Co3 Cs2 K1 Se6 [C2/m], (100) biaxial strain, ε = +2.4%
functional: MACE-MPA-0 (machine-learned potential)
strain energy: 4.871 meV atom⁻¹
mean biaxial stress (tension positive): 1.350 GPa